CoRh4Ir5(101) surface (P4/mmm), 10.6 Å thick film; DFT (r2SCAN); theoretical band gap 0.00 eV
PuOCl(100) surface (P4/nmm), 9.8 Å thick film; DFT-PBEsol (remark: doubtful); theoretical band gap 0.00 eV
In5Au3Sb(010) surface (Imm2), 20.9 Å thick film; WC; theoretical band gap 0.00 eV
CaIr2Zn4 (I4/mmm), (101) surface, 8.2 Å film; hybrid DFT (HSE06); theoretical band gap 0.00 eV
SnAg2Se3(010) surface (Fdd2), 6.4 Å thick film; DFT-PBEsol (remark: doubtful: the gap is so narrow that the bands may be crossed or inverted); theoretical band gap 0.04 eV; vs observed: bulk SnAg2Se3 (phase not stated): band gap 0.81 eV (293 K, photoelectric measurements)
CuIr4(101) surface (I4/m), 9.6 Å thick film; hybrid DFT (HSE06); theoretical band gap 0.00 eV
Al2Ni3Ta (P4/mmm); hybrid DFT (HSE06); theoretical band gap 0.00 eV
MoCu2Br6 (R-3), isolated sheet, 1 ML; HSE06+D3(BJ) (remark: doubtful); theoretical band gap 0.41 eV
Au3Ag5 (I-4m2), (100) surface, 10.2 Å film; DFT-PBEsol; theoretical band gap 0.00 eV
KHgS (C2/m); PBE0@PBE; theoretical band gap 2.32 eV
ScYN2(001) surface (I41/amd), 7.0 Å thick film; HISS; theoretical band gap 1.90 eV
CsRbLiDyBr6 (Pmmm); hybrid DFT (HSE06) (remark: doubtful: the k-points may have missed a band edge, or a crossing of bands); theoretical band gap 3.82 eV
Rh2ZnB (P21/m); SG4; theoretical band gap 0.00 eV
Rh3ScY2 (Cmmm); vdW-DF3-opt1; theoretical band gap 0.00 eV
Cu4Zn2SiGeSe8 (Amm2); hybrid DFT (HSE06); theoretical band gap 1.01 eV
Ru2Co3Ir4 (Imm2); hybrid DFT (HSE06); theoretical band gap 0.00 eV